{"compound": "aqueous conversion of [AsCl3] (trigonal pyramidal, singlet) to [AsCl3(H2O)] (seesaw, singlet)", "system": "reaction balanced with liquid water", "method": "LC-ωPBE-D3(BJ)/SMD//B3LYP-D4 with no outer waters", "remark": "not checked against measurements", "standard-state Gibbs free energy change (25 °C) [kJ/mol]": 14.0}
{"compound": "aqueous conversion of [NbO(C2H4NO2)(OH)3]⁻ (distorted octahedral, singlet, ligand bound by 1 amine N and 1 carboxyl O) to [NbO2(C2H4NO2)(OH)]⁻ (trigonal bipyramidal, singlet, ligand bound by 1 amine N and 1 carboxyl O)", "system": "balanced by liquid water; ligand, in any protonation state: glycinate", "method": "LC-ωPBE-D3(BJ)/SMD//B3LYP-D4 with no outer waters", "remark": "not checked against measurements", "standard-state Gibbs free energy change (25 °C) [kJ/mol]": 12.4}